First-principles data

| Crystal | Space group | Case | Method | Remark | Result |
|---|---|---|---|---|---|
| bilayer of PtSSe (Se-Pt-S from the bottom) on PtSSe (S-Pt-Se from the bottom) sliding from AbC AcB to AbC BaC stacking | - | stacking listed bottom to top, anions in uppercase | rev-vdW-DF2 | not checked against measurements | cell parameter a (kept at the isolated-layer value) 3.628 Å; change in the potential step ΔV = V(vacuum above) − V(vacuum below) -167.8 mV; switchable P_2D (half the absolute change in vertical dipole per area) 0.743 pC/m; 2D elastic coefficient C11 for an individual layer 76.7 N/m; 2D elastic coefficient C12 for an individual layer 20.9 N/m |
| bare Rh(111) | - | surface Rh atom (bonded to 9 Rh, and to Si of the adsorbate; 0.1 Å above the adsorbate-free surface's top heavy atom) beside the adsorbed product of the step SiCl4 → SiCl3* + Cl*, coverage 1.01 per nm² | r²SCAN ΔSCF on r²SCAN+rVV10 geometries | its lab check passed, but had no case like this; the product may have lower forms | Rh 3d5/2 binding energy (referenced to the Fermi level, calibrated to one measured line) 307.20 eV; E<sub>B</sub>(Rh 3d5/2) − E<sub>B</sub>(substrate Rh 3d5/2) -0.02 eV; initial-state part of BE(Rh 3d5/2) − BE(substrate Rh 3d5/2) -0.35 eV; final-state relaxation term in BE(Rh 3d5/2) − BE(substrate Rh 3d5/2) 0.33 eV |
| an O vacancy in amorphous In-Zn oxide (In:Zn = 1:2) | - | mean over samples | HSE06 + transition-state theory with r²SCAN prefactors | a learned potential made the glass; not checked against measurements | lg(D / cm² s⁻¹) at 100 °C for q = +2 -17.9; lg(D / cm² s⁻¹) at 200 °C for q = +2 -14.4 |
| hydroxylated α-phase Al<sub>2</sub>O<sub>3</sub>(0001) at 15.3 bridging OH per nm² | - | reaction O-H* + Al(iBu)3 → O-Al(iBu)2* + isobutane (first ligand exchange), 1.37 nm² surface cell | RPBE//r²SCAN+rVV10 | r2SCAN+rVV10 missed its lab check on barriers | reaction barrier with respect to the adsorbed initial state 0.96 eV; saddle-point energy relative to the reactant asymptote 1.55 eV; reverse activation energy relative to the adsorbed products 2.77 eV; overall E<sub>a</sub> (max. rise from any state to a later state, incl. desorption) 1.55 eV |
| Si-Si bond cleavage in SiH<sub>2</sub>(SiH<sub>3</sub>)-SiH<sub>3</sub> (a cluster model of silicon) by F⁻ in aqueous solution | - | 4 additional explicit water molecules, 1 M etchant, associative mechanism | ωB97M-V/SMD//B3LYP-D4 | this method missed its lab check | electronic energy ΔE of the product complex referenced to the free reactants -85.2 kJ mol⁻¹ |
| non-crystalline In-Zn oxide of metal composition In:Zn = 5:1 | - | mean spectrum of 8 random O atoms, pristine, quenched model 5, 1 eV broadening, energies calibrated against the measured ZnO peak | LAK with a full core hole on r²SCAN geometries | such values missed their lab check; a learned potential made the glass | photon energy at which the O K-edge absorption cross section first reaches 0.25 Mb 531.34 eV; intensity-weighted mean energy of the O K-edge absorption (528–548 eV) 538.31 eV; energy of the 1st of 2 peaks in the oxygen K-edge X-ray absorption spectrum 533.5 eV; absorption peak position E<sub>peak</sub> at the O K edge (peak 2 of 2) 538.2 eV |
| one ruthenium adatom on a 1×1 commensurate copper overlayer two atomic layers thick on Mo(110) | - | - | PBEsol | not checked against measurements; the adatom is metastable, as it's lower once it enters or rearranges the surface; it may sink or react before it hops; the adatom is partly embedded, or the surface buckles under it; probably depends on the cell's size; functionals disagree on its spin; the added element's arrangement is assumed | lowest hopping diffusion barrier 0.409 eV |
| HfZrO4 | Pc | Si on Hf's site next to interstitial H, polar orthorhombic phase, Hf and Zr in alternate (001) planes, charge 0, spin 1/2, about C1 symmetry | DD-PBE0 on HSE06 geometries | this charge is never the stable one | summed spin population Σρ(H) 0.22 electrons; summed spin population Σρ(Hf) 0.01 electrons; summed spin population Σρ(O) 0.36 electrons; summed spin population Σρ(Si) 0.39 electrons; summed spin population Σρ(Zr) 0.03 electrons |
| hexagonal lanthanum(III) oxide | - | substitutional Hf impurity at the La site adjacent to a substitutional N impurity at the O site, charge 0, at a 4-fold site of O, C3v symmetry, local vibrational mode: the highest of 3, mainly a stretch of Hf-N | r2SCAN | its lab check passed, but had no case like this | change in harmonic vibrational frequency on ¹⁵N labelling of the ¹⁴N atom of the defect -17.1 cm⁻¹ |
| cristobalite-like germanium(IV) selenide | #122 | substitutional Ca impurity at the Ge site, atoms exchanged with reservoirs of the pure elements | r²SCAN+rVV10 with HSE06 band edges | not converged with the cell's size; not checked against measurements | formation energy ΔE<sub>f</sub> with the Fermi level at the center of the bandgap -1.43 eV; ground-state defect charge for E<sub>F</sub> − E<sub>V</sub> = E<sub>g</sub>/2 -2 e |
| Cu(111) clean surface | - | reaction Ti(NMe2)3* → Ti(NMe2)2* + NMe2* (further dissociation; following Ti(NMe2)4 → Ti(NMe2)3* + NMe2*; the grafted Ti is bonded to three Cu of the surface), surface cell area 0.88 nm² | rev-vdW-DF2//r²SCAN+rVV10 | not checked against measurements; a structure isn't fully relaxed; the saddle may be that of another motion | barrier height 1.63 eV; reverse activation barrier E<sub>a</sub>(rev) 0.09 eV |
| non-crystalline Ga<sub>2</sub>O<sub>3</sub> | - | H atom (neighbours Ga at 1.55 Å (which has 3 O); nearest O at 2.30 and 2.65 Å) at an O vacancy holding two H (charge 0; as two H on metals; the missing O was bonded to 3 Ga; nearest metals Ga at 1.7 Å, Ga at 2.1 Å, Ga at 2.9 Å, Ga at 3.2 Å and Ga at 3.5 Å) | r2SCAN | such values missed their lab check, which had only other elements; a learned potential made the glass | C_Q (e²qQ/h) of ²H 0.074 MHz; asymmetry parameter η of the electric field gradient tensor 0.13 |